Calculated properties

With r2SCAN, we obtain for interstitial Si in Gd2W4O15 in P21/c (remark: with the framework broken) a Si–host binding energy for a single guest atom of -1.15 eV.